First-principles data

Within r²SCAN+rVV10, a Ge5Si(001) slab (P2_1) (11.8 Å thick hydrogen-passivated film) (remark: doubtful: it includes the strain energy of another functional's geometry) is found to have a surface formation energy with respect to the bulk and H2 molecules of 0.465 J/m². Within r²SCAN+rVV10, WSi2O6 (C2/c) (remark: doubtful: it includes the strain energy of another functional's geometry) is found to have an E_f of -2.6 eV atom⁻¹. a Zn2AgLa(001) slab (Pnma) (d_slab = 5.1 Å) was studied in r2SCAN, where its work function φ equals 2.8 eV. Within PET-OMat-S (machine-learned potential), CuPtLa2Mg4 (Amm2) is found to have a GH of 25.04 GPa, a Hill-averaged Young's modulus of 64.85 GPa, a VRH Poisson's ratio of 0.295, a longitudinal wave velocity of the polycrystalline aggregate of 3.922 km/s, an aggregate shear-wave velocity VS of 2.116 km/s and a Debye temperature from elastic wave velocities of 245.4 K. A neutral Hf interstitial in ScHfCu (I4mm) (27-atom cell) was studied in r2SCAN, where its largest displacement of a host atom equals 3.277 Å. Within vdW-DF, a GaCuHfSc(110) slab (F-43m) (d_slab = 6.9 Å) is found to have a work function φ of 3.6 eV. Within r2SCAN, Co4Mo4VTi7 (Fd-3m) (large pair separation) is found to have a shortest V–V distance of 5.256 Å. Potassium-site calcium (Ca_K) in ordered K0.2Na0.8I (Immm) (site fraction 1/5) was studied in r2SCAN, where its unit-cell parameter a equals 4.663 Å, its b-axis length equals 6.637 Å, its cell length c equals 23.31 Å, its avg. dopant–NN distance (6 neighbors) equals 3.185 Å and its volume change per atom equals 0.270 %. Within N12-SX, a sheet of InPbClI2 (Cmcm) (2 layers) is found to have a calculated smallest direct gap of 3.220 eV. The (100) surface of LaFe2AlO6 (Imm2) (8.4 Å film) was studied in r2SCAN, where its electron affinity equals 5.2 eV. Within BEEF-vdW, pyrite-type SiN2 is found to have a calculated bandgap of 5.5 eV. A neutral Se vacancy (next to 2 Cr and 1 Nb) in a sheet of NbCr2Se6 (27-atom cell) was studied in mBEEF (remark: doubtful), where its net μ_spin per cell equals 16.63 μ_B. Within optB88-vdW, neutral nitrogen in an interstitial position (N_i) in Ag2YSi2 (I4/mmm) (25-atom cell, chemical potentials of the pure elements) (remark: doubtful: it includes the strain energy of another functional's geometry) is found to have an E_f of 0.4 eV. Within vdW-DF2, Cu substituting for Co in Co2AlSi2 (P-3m1) (1 in 12) is found to have a density of states within about 0.4 eV of the Fermi energy of 0.324 states/eV per atom. HgCd5S3TeSe2 (Cm) was studied in HSE06 (remark: doubtful: it includes the strain energy of another functional's geometry), where its energy of mixing ΔE_mix (reference states: Cd5HgS3Te3 and Cd5HgS3Se3, both in space group Cm) equals 9.505 meV per atom. Within PET-OMat-S (machine-learned potential), indium-site lead (Pb_In) (site 2 of 4) in In5Rh (Pmma) (site fraction 1/20) is found to have a ΔE_sub of 0.1 eV.